Ti4WIr3 [I4/mmm] was studied in DFT-r2SCAN, where its interband imaginary permittivity ε″ at 3 eV equals 20 and its interband imaginary permittivity ε″ at 5 eV equals 15.